Calculated properties

rearranged bare (010)-oriented beta-Ga2O3 surface that has adsorbed 10.2 × 10¹⁴ HF molecules/cm², removal of one surface atom as GaF3(g), simulation cell with a 1.37 nm² cross-section parallel to the surface by r2SCAN+rVV10 (remark: not checked against measurements; a rebuilt layer, which a real surface needn't reach; an upper bound) -> removal energy of the most easily removed site found, with surface species providing any ligands 5.31 eV